tetragonal (P42/nmc) Hf0.5Zr0.5O2, clamped to the polar phase's (011) plane at -3% biaxial strain, in its own lowest orientation, one quasi-random Hf16Zr16O64 cell | r2SCAN+rVV10 (remark: the tetragonal cell is distorted, and is tetragonal only on average) | mean net Bader charge of Hf 2.72 e | mean net Bader charge of Zr 2.69 e | mean net Bader charge of O -1.35 e
polar orthorhombic (Pca21) HfO2, (101) film at +3% biaxial strain | r2SCAN+rVV10 | mean net Bader charge of Hf 2.74 e | mean net Bader charge of O -1.37 e
ferroelectric orthorhombic (Pca2_1) Hf0.5Zr0.5O2 with 1.56% uncompensated oxygen vacancies (per O site), clamped to the polar phase's (001) plane at -2% biaxial strain, in its own lowest orientation, one quasi-random Hf16Zr16O63 cell | r2SCAN+rVV10 | mean net Bader charge of Hf 2.73 e | mean net Bader charge of Zr 2.61 e | mean net Bader charge of O -1.36 e
ferroelectric orthorhombic (Pca2_1) Hf0.5Zr0.5O2 with 3.12% uncompensated oxygen vacancies (per O site), (001) film at +2% biaxial strain, one quasi-random Hf16Zr16O62 cell | r2SCAN+rVV10 | mean net Bader charge of Hf 2.72 e | mean net Bader charge of Zr 2.56 e | mean net Bader charge of O -1.36 e